W2C in No. 162, diffusion of interstitial manganese by RPBE on r2SCAN geometries => Mn magnetic moment at the saddle point 1.31 μB
Ga7AlAs8 in F-43m, Bi on Al's site, an ordered alloy, with the pure elements as reservoirs by rev-vdW-DF2 with HSE06 band edges (remark: not checked against measurements) => E_form (E_F at midgap) 2.81 eV, lowest-formation-energy charge state at midgap 1 e
hydroxylated monoclinic ZrO2(-111), with 4.5 bridging OH per nm², C atom (bonded to 3 H and N; one of 6 alike) of intact adsorbed HfCp(NMe2)3, coverage 0.75 per nm² by PBEsol ΔSCF on r2SCAN+rVV10 geometries (remark: its lab check passed, but had no case like this; partly dissociated, with a bond stretched by over 18%; at best metastable, as a reacted form is lower; a bond of the surface opens) => E_B(C 1s) (adsorbate-free surface E_vac = 0, calibrated to one experimental line) 289.59 eV
Ga2O3 with an amorphous structure, Ga atom (bonded to 5 O; 2.85 Å from the defect) at interstitial H (charge -1; as a hydroxyl; nearest metals Ga at 2.4 Å, Ga at 2.4 Å, Ga at 2.6 Å, Ga at 2.6 Å and Ga at 2.6 Å) by r2SCAN (remark: such values missed their lab check; a learned potential made the glass; metals trap two of the electrons; includes a lasting rearrangement of the glass; the sign means little, as η is near 1) => nuclear quadrupole coupling constant C_Q of ⁷¹Ga 8.3 MHz, electric-field-gradient (EFG) asymmetry η 0.90
reaction of the silicon oxynitride model cluster Si(OSiH3)(NH2)2-NHSiH3 with aqueous H2F3⁻ to break the Si–N bond, 3 further explicit waters, etchant at 1 mol/L, associative path by LC-ωPBE-D3(BJ)/SMD//B3LYP-D4 (remark: this method missed its lab check) => free energy of adduct intermediate IM3 with respect to the isolated reactants at 25 °C -78.5 kJ/mol, G_rel of the 4th intermediate (adduct, 25 °C, separated reactants as reference) -36.9 kJ/mol, Gibbs energy of the hydrogen-transfer transition state TS5 referenced to infinitely separated reactants at 25 °C -34.8 kJ/mol, ΔG of the fifth intermediate (adduct) vs. separated reactants at 25 °C -35.3 kJ/mol, Gibbs free energy of TS6 (Si-N bond cleavage) relative to the separated reactants at 25 °C -16.9 kJ/mol, Gibbs energy ΔG of the post-reactive complex relative to the reactants at infinite separation (25 °C) -95.3 kJ/mol
CdTe, hydrogen interstitial by G0W0@r2SCAN + r2SCAN+rVV10 relaxation energies (remark: spin-orbit coupling matters here, and is left out; not converged with the cell's size; not checked against measurements) => trap level E_t − E_v (+/−) 1.32 eV
ordered Hf0.5Zr0.5O2 in No. 7, substitutional gallium on the hafnium site complexed with substitutional titanium on the hafnium site, polar orthorhombic phase, Hf and Zr in alternate (001) planes, charge 0, spin 1/2, about C1 symmetry, nucleus: Ga with 4 O at 1.90 to 1.97 Å, part of the defect, 2.81 Å from the atom with the most spin by DD-PBE0 on HSE06 geometries (remark: a lower, rearranged state exists) => ⁶⁹Ga nuclear quadrupole coupling eQV_zz/h 22.9 MHz, site spin magnetisation (Voronoi-cell integration) 0.000 electrons
polar orthorhombic (Pca21) Hf0.5Zr0.5O2 with Lu on 6.25% of the cation sites and compensating vacancies on 1.56% of the O sites, (001) film at +2% biaxial strain, one quasi-random Hf15Zr15Lu2O63 cell, uniform polarization reversal with oxygen crossing the cation planes, through Pbcm by r2SCAN+rVV10 (remark: this method missed its lab check; real films switch at far lower fields) => forward-switching intrinsic E_c, from the steepest gradient of the energy–polarization path 16.8 MV/cm, intrinsic coercive field for backward switching, from the steepest slope of the energy path 15.7 MV/cm
amorphous InZnO_x (In/Zn = 1/5), O atom (neighbours Zn at 1.90 Å (which has 3 O), Zn at 1.92 Å (4 O), Zn at 2.01 Å (4 O), Zn at 2.04 Å (4 O); 2.4 Å from the defect) at an O vacancy (charge +2; the missing O was bonded to 4 Zn; nearest metals Zn at 1.9 Å, Zn at 2.3 Å, Zn at 2.3 Å, Zn at 2.6 Å and Zn at 3.1 Å) by LAK with a full core hole on r2SCAN geometries (remark: such values missed their lab check; a learned potential made the glass) => O K-edge onset energy relative to that of the same atom in the defect-free cell 0.09 eV, defect-induced shift of the same atom's O K-edge absorption centroid 0.10 eV
(10-10) LaCl3, reaction La(OiPr)* + 2 Cl* → La vacancy + LaCl2(OiPr)(g) at a top La atom (originally bonded to 8 Cl), 1.96 nm² cell by r2SCAN+rVV10 (remark: not checked against measurements) => E_des(etch product) 4.99 eV
ZnEt2 adsorbed on bare amorphous HfO2, coverage 0.84 per nm², intact by HSE06-D3//r2SCAN+rVV10 (remark: not checked against measurements; one small patch, and a learned potential made the glass; at best metastable, as a reacted form is lower in r2SCAN+rVV10) => E_slab+ads − E_slab − E_ads,free -1.90 eV
amorphous-phase Hf2Si2O5N2, reaction Hf-O + HCl → Hf-Cl + H-O of one molecule with one Hf-O bond, at one 2.24 Å bond picked for a low transition state, with the attacked Hf bonded to 3 O and 2 N, and the leaving O to 1 Si and 2 Hf at angles of 110° and 112° to the bond, in the product by r2SCAN+rVV10 (remark: a learned potential made the glass; other bonds change too; the molecule falls apart with no barrier; the attacked bond doesn't fully break) => Hf···O separation of the attacked centre and the leaving atom 2.34 Å, Hf–Cl distance (attacked atom to the molecule's Cl) 2.59 Å, Cl(molecule)–H(transferred) distance 2.38 Å, leaving O–transferred H separation 0.98 Å
ordinary Ge–Ge bond in the vicinity of the interface of nitrided GeO2 with (001) germanium, 1.1 Å into the Ge from interface 2, at a site bonded to 3 Ge + 1 N by HSE06 (remark: one site in one model; a metastable level; its rebonding leaves an atom further out short of a bond; this method missed its lab check) => Fermi energy relative to the Ge VBM at which charge states +2 and +1 are equally stable 0.11 eV, trap depth below the Ge conduction band, +2/+1 transition 0.56 eV, (+2/+1) charge transition level above the a-GeO2 VBM 3.45 eV, depth of the (+2/+1) defect level below the conduction band edge of amorphous GeO2 1.73 eV
pristine Mo(110), surface Mo atom (bonded to 10 Mo, and to O and C of the adsorbate; level with the adsorbate-free surface's top heavy atom; one of 3 alike) beside intact adsorbed Cr(CO)6, coverage 0.89 per nm² by RPBE ΔSCF on r2SCAN+rVV10 geometries (remark: its lab check passed, but had no case like this) => BE(Mo 3d5/2) relative to the Fermi edge with single-line experimental calibration 227.85 eV, ΔBE(Mo 3d5/2) vs. the substrate peak -0.05 eV
cubic BN, substitutional cobalt on the boron site, charge -1, spin 3/2, about Td symmetry, nucleus: N with 4 B at 1.54 to 1.57 Å, 3.98 Å from the atom with the most spin, mean of 12 alike by r2SCAN on HSE06 geometries (remark: in a test radical the isotropic part was over 25% off the all-electron value) => a_iso(¹⁴N) 1.35 MHz, dipolar hyperfine coupling T of ¹⁴N (A∥ = A_iso + 2T) 0.23 MHz
polar orthorhombic (Pca21) HfO2 with Ba on 6.25% of the cation sites and Nb on 12.5% of the cation sites, stress-free, one quasi-random Hf26Nb4Ba2O64 cell, single domain, axis 1 the long one and 3 along the polarization as counted from fluorite by r2SCAN+rVV10 (remark: not checked against measurements) => elastic stiffness C44 89 GPa, elastic stiffness C55 82 GPa, elastic stiffness C66 112 GPa
amorphous indium gallium oxide (3:1 In:Ga) with one O replaced by F, at an O site originally bonded to In at 2.15 Å, In at 2.16 Å, In at 2.17 Å, In at 2.21 Å by HSE06 (relaxed in HSE06) (remark: a learned potential made the glass; not checked against measurements; one site in one model) => Fermi level, counted upwards from the conduction band minimum, at which the ion takes two electrons and parts into a neutral O vacancy and a distant ion (charge +1) 0.92 eV
amorphous GaZnO_x (Ga/Zn = 1/5), Ga atom (with a share of the trapped electrons; neighbours O at 1.87, 1.89 and 1.89 Å; nearest metal Zn at 2.41 Å; 1.49 Å from the defect) at an O vacancy with one H 2.3 Å away (charge -1; as H on metal; the missing O was bonded to 1 Ga and 3 Zn; the metals nearest to the vacant site are Zn at 1.3 Å, Ga at 1.5 Å, Zn at 2.0 Å, Zn at 2.4 Å and Zn at 3.5 Å) by r2SCAN (remark: such values missed their lab check; a learned potential made the glass; metals trap two of the electrons, and in HSE06 such forms are almost never as stable as charge +1) => nuclear quadrupole coupling constant C_Q of ⁷¹Ga -16.7 MHz, electric-field-gradient (EFG) asymmetry η 0.49
CuAu-type In0.5Ga0.5As, substitutional tellurium on the arsenic site complexed with a gallium vacancy defect, an ordered alloy, in its lowest form at each charge by HSE06 (remark: not checked against measurements) => trap level E_t − E_v (−/2−) 0.35 eV, pressure coefficient of the (-1/-2) charge transition level with respect to the valence band edge -15 meV/GPa, linear pressure coefficient of E_CBM − ε(-1/-2) 119 meV/GPa
Ru(0001) + 1/4 ML O (hcp hollows, 2×2), band of the antisymmetric C-H stretch of CH3 bonded to Ru (2 modes per cell) at the reacting site after the step InMe3 → InMe2* + Me*, 1.0 nm² cell by PBEsol (remark: such values missed their lab check in r2SCAN+rVV10; another conformer than in r2SCAN+rVV10; the product may have lower forms) => harmonic band position averaged over modes with intensities as weights 2982 cm⁻¹
bond cleavage in Ta(CH3)Cl2* yielding Ta(CH3)Cl* + Cl* on ε-TaN(10-11) terminated by N atoms by r2SCAN+rVV10//rev-vdW-DF2 (remark: this method puts whole depositions too far uphill) => reaction energy relative to isolated adsorbed species, without coadsorbate interactions -0.51 eV
a Ge vacancy near the interface of SiO2 on Si0.75Ge0.25(001) strained to Si, 4.7 Å into the Si0.75Ge0.25 from interface 2, at a site bonded to 1 Ge + 3 Si, Fermi level at the VBM of Si0.75Ge0.25, against Ge by HISS (remark: one site in one model; a nearby site is lower; a lower state of another sort isn't counted; not checked against measurements) => E^f (q = 0) 4.29 eV
GaN, substitutional calcium on the gallium site complexed with substitutional indium on the gallium site, charge +1, spin 1, about Cs symmetry, nucleus: Ga with 4 N at 1.93 to 1.96 Å, 1.96 Å from the atom with the most spin, mean of 2 alike by DD-PBE0 on HSE06 geometries (remark: the isotropic part lacks core polarization) => isotropic hf interaction constant a of ⁶⁹Ga -47.9 MHz, ⁶⁹Ga anisotropic hyperfine parameter b (A∥ = a + 2b) 1.20 MHz
amorphous In-Ga-Zn oxide (In:Ga:Zn = 1:1:4), O atom (of a hydroxyl; neighbours Zn at 1.93 Å (which has 4 O), In at 2.22 Å (7 O); H at 0.965 Å; 0.97 Å from the defect) at interstitial H (charge -1; as a hydroxyl; nearest metals Zn at 2.5 Å, In at 2.6 Å, Zn at 2.9 Å, In at 2.9 Å and Zn at 3.4 Å) by LAK on r2SCAN geometries (remark: such values missed their lab check; a learned potential made the glass; metals trap two of the electrons, and in HSE06 such forms are almost never as stable as charge +1; includes a lasting rearrangement of the glass; the sign means little, as η is near 1) => ¹⁷O quadrupole coupling C_Q (eQV_zz/h) -7.60 MHz, electric-field-gradient (EFG) asymmetry η 0.85
reaction Ni(tmeda)Cl2* + Al(CH3)3* → Ni(tmeda)Cl* + Al(CH3)3Cl* on Ni(111), tmeda: tetramethylethylenediamine by RPBE//rev-vdW-DF2 (remark: this method puts whole depositions too far uphill; a bond is so stretched that an adsorbate may be little more than its pieces) => reaction energy relative to isolated adsorbed species, without coadsorbate interactions -0.78 eV
vacant O site near the interface of the HfO2/SiO2 stack on the (110) face of Si, 1.2 Å into the amorphous SiO2 from interface 1, the upper (110) face of Si against SiO2, at a site bonded to 2 Si by TASK (remark: one site in one model; one charge is only metastable; the defect moves or rebonds away from this site; not converged with the cell's size; the same calculation in HSE06 missed its lab check) => Fermi energy relative to the Si VBM at which charge states +1 and 0 are equally stable -1.42 eV
amorphous InGaZnO_x (In/Ga/Zn molar ratio 3/1/1), In atom (bonded to 6 O at 2.13 to 2.26 Å), defect-free, quenched sample 6 by r2SCAN with semicore states (remark: such values missed their lab check, which had only other elements; a learned potential made the glass) => C_Q (e²qQ/h) of ¹¹⁵In 140 MHz
OH-terminated α-cristobalite SiO2(101) with 4.9 single Si-OH groups per nm², band of the C-C stretch of CH2 bonded to two C (mixed with the bend of CH bonded to two C and Ir; 2 modes per cell) at the reacting site after the step O-H* + Ir(MeCp)(chd) → O-Ir(chd)* + MeCpH (chd = 1,3-cyclohexadiene), 1.6 nm² cell by r2SCAN+rVV10 (remark: such values missed their lab check in r2SCAN+rVV10; the product may have lower forms) => harmonic band position averaged over modes with intensities as weights 874 cm⁻¹
amorphous-phase ZnSnO3, reaction Zn-O + H2 → Zn-H + H-O of one molecule with one Zn-O bond, at one 2.07 Å bond picked as typical, with the attacked Zn bonded to 4 O, and the leaving O to 3 Zn and 1 Sn at angles of 80°, 109° and 125° to the bond by r2SCAN+rVV10 (remark: a learned potential made the glass; other bonds change too; the energy may include a settling of the glass) => ZPE correction to the energy of the reactant complex (relative to the isolated molecule and pristine glass) 0.18 eV
sinoite (Si2N2O), substitutional fluorine on the oxygen site, net spin 0 μB at charge +1 and 1 μB at charge 0 by HISS (remark: one charge is never the lowest (negative U); this method missed its lab check) => trap level E_t − E_v (+/0) 5.03 eV, trap depth E_c − E_t (+/0) 2.40 eV
amorphous InGaO_x (In/Ga = 2/1), O atom (bonded to 2 In and 1 Ga; to 3 In without the defect; 3.13 Å from the defect) at an O vacancy holding two H (charge 0; as two H on metals; the missing O was bonded to 2 In and 1 Ga; nearest metals Ga at 1.9 Å, In at 2.0 Å, In at 2.1 Å, In at 3.4 Å and In at 3.8 Å) by LAK on r2SCAN geometries (remark: such values missed their lab check; a learned potential made the glass; the structure isn't a minimum in HSE06; includes a lasting rearrangement of the glass) => ¹⁷O quadrupole coupling C_Q (eQV_zz/h) 3.79 MHz
elementary step *(CH3)2NNH2 → *CH3N(CH2)NH2 + *H on Rh(111) in the presence of 1.9 adsorbed MeCp per nm², 1.57 nm² cell by optB88-vdW//rev-vdW-DF2 (remark: the same calculation in rev-vdW-DF2 missed its lab check on clean surfaces' barriers; any barrier to entering the layer is left out) => apparent activation energy relative to the gas-phase reactant -0.54 eV